Computed values

Calculations on In3Al2N4Sb (space group R3m) with vdW-DF2 yield a density of states within about 0.2 eV of the Fermi energy of 0.145 states/eV per atom.
With r²SCAN+rVV10, we obtain for N1 Sc2 (space group I41/amd) a density of states within about 0.2 eV of the Fermi energy of 0.930 states/eV per atom.
With MS-PBEl, we obtain for In1 Ni2 (space group Fd-3m) (same cell size and shape as Cu2In) a density of states within about 0.2 eV of the Fermi energy of 1.163 states/eV per atom, a spin polarization around the Fermi energy of -41.12 % and a maximum atom-resolved spin moment of 0.289 Bohr magnetons.
With DFT (PBEsol), we obtain for Cu2 La1 Si2 Y1 (space group P-3m1) a density of states within about 0.2 eV of the Fermi energy of 0.358 states/eV per atom, a Voigt–Reuss–Hill shear modulus of 58.36 GPa, a Young's modulus (Voigt–Reuss–Hill average) of 145.8 GPa, a stiffness matrix element C11 of 200.1 GPa, a stiffness matrix element C12 of 52.80 GPa and a stiffness matrix element C13 of 69.90 GPa.
With hybrid DFT (HSE06), we obtain for Mo1 Si2 V3 (space group Fmm2) a density of states within about 0.2 eV of the Fermi energy of 0.517 states/eV per atom.
With hybrid DFT (HSE06), we obtain for Mg1 P1 Se1 (space group Pmn21) a density of states within about 0.2 eV of the Fermi energy of 0.244 states/eV per atom.
Calculations on Cu1 Mo1 Ti2 (space group Fm-3m) with LAK yield a density of states within about 0.2 eV of the Fermi energy of 0.794 states/eV per atom and a Fermi velocity averaged over the Fermi surface of 3.492 10⁵ m/s.
With DFT (PBEsol), we obtain for Ca2Cu2Sn (space group Cmmm) (on the lattice of Y2Cu2Sn) a density of states within about 0.2 eV of the Fermi energy of 0.523 states/eV per atom, a directionally averaged bare plasma frequency of 5.088 eV and a ⟨ρλ⟩ (orientational average) of 12.99 10⁻¹⁶ Ω m².